DFT results

Q: What does r²SCAN give for an O atom (bonded to 1 Ga and 2 Zn; 2.65 Å from the defect) at an O vacancy holding one H (charge +1; as H on metal; the missing O was bonded to 1 Ga and 3 Zn; nearest metals Zn at 1.7 Å, Zn at 2.1 Å, Zn at 2.2 Å, Ga at 3.0 Å and Zn at 3.4 Å) in amorphous Ga-Zn mixed oxide with a molar Ga-to-Zn ratio of 1:5 (remark: such values missed their lab check; a learned potential made the glass)?
A: The oxygen-17 quadrupolar coupling C_Q is 4.46 MHz and the η (EFG) is 0.81.

Task: estimate the HSE06 on r2SCAN geometries result for an O atom (bonded to 3 In; 3.42 Å from the defect) at an O vacancy (charge +2; the missing O was bonded to 4 In; nearest metals In at 2.3 Å, In at 2.7 Å, In at 2.7 Å, In at 2.9 Å and In at 3.5 Å) in amorphous In-Zn mixed oxide with a molar In-to-Zn ratio of 5:1 (remark: such values missed their lab check; a learned potential made the glass; includes a lasting rearrangement of the glass).
Answer: oxygen-17 quadrupolar coupling C_Q 5.34 MHz

Task: estimate the r²SCAN result for an O atom (bonded to 3 In and 1 Ga; 3.69 Å from the defect) at an O vacancy with one H 4.0 Å away (charge +1; as H on metal; the missing O was bonded to 1 In and 2 Zn; the metals nearest to the vacant site are Zn at 1.8 Å, In at 2.2 Å, Zn at 2.3 Å, In at 2.8 Å and Ga at 3.1 Å) in a-InGaZnO4 obtained at a quenching rate of 270 K ps⁻¹ (remark: such values missed their lab check; a learned potential made the glass; includes a lasting rearrangement of the glass).
Answer: oxygen-17 quadrupolar coupling C_Q 2.15 MHz and η (EFG) 0.51

Task: estimate the LAK on r2SCAN geometries result for an O atom (bonded to 1 In and 2 Ga at 1.88 to 2.08 Å) in amorphous In-Ga oxide (In:Ga = 1:5) (defect-free, quenched sample 8) (remark: such values missed their lab check; a learned potential made the glass).
Answer: oxygen-17 quadrupolar coupling C_Q 5.85 MHz

Q: What does LAK on r2SCAN geometries give for an O atom (bonded to 2 Ga and 1 Zn; 2.92 Å from the defect) at an O vacancy (charge 0; the missing O was bonded to 2 Ga and 2 Zn; nearest metals Ga at 1.2 Å, Ga at 1.6 Å, Zn at 2.4 Å, Zn at 2.4 Å and Zn at 3.4 Å) in amorphous Ga-Zn mixed oxide with a molar Ga-to-Zn ratio of 1:1 (remark: such values missed their lab check; a learned potential made the glass)?
A: The oxygen-17 quadrupolar coupling C_Q is 4.90 MHz.

Task: estimate the HSE06 on r2SCAN geometries result for an O atom (bonded to 1 In, 2 Ga and 1 Zn; 3.30 Å from the defect) at an O vacancy with one H 3.1 Å away (charge -1; as H on metal; the missing O was bonded to 3 Ga; the metals nearest to the vacant site are Ga at 1.6 Å, Ga at 2.3 Å, Ga at 2.6 Å, Ga at 3.0 Å and Zn at 3.2 Å) in amorphous multicomponent oxide with In, Ga and Zn cations in a mole ratio of 1:4:1 (remark: such values missed their lab check; a learned potential made the glass; it may ionize in a larger cell; metals trap two of the electrons, and in HSE06 such forms are almost never as stable as charge +1; includes a lasting rearrangement of the glass).
Answer: oxygen-17 quadrupolar coupling C_Q 1.51 MHz

Q: What does r²SCAN give for an O atom (bonded to 3 Ga; 3.41 Å from the defect) at interstitial H (charge +1; as a hydroxyl; nearest metals Ga at 2.3 Å, Ga at 2.4 Å, Ga at 2.4 Å, Ga at 2.5 Å and Ga at 2.9 Å) in amorphous-phase Ga2O3 (remark: such values missed their lab check; a learned potential made the glass)?
A: The oxygen-17 quadrupolar coupling C_Q is 5.94 MHz and the η (EFG) is 0.56.

Task: estimate the LAK on r2SCAN geometries result for an O atom (bonded to 2 In and 2 Zn; 3.00 Å from the defect) at an O vacancy holding one H (charge +1; as H on metal; the missing O was bonded to 5 Zn; nearest metals Zn at 1.9 Å, Zn at 2.0 Å, Zn at 2.1 Å, Zn at 2.4 Å and Zn at 2.5 Å) in amorphous In-Zn mixed oxide with a molar In-to-Zn ratio of 1:2 (remark: such values missed their lab check; a learned potential made the glass).
Answer: oxygen-17 quadrupolar coupling C_Q -2.91 MHz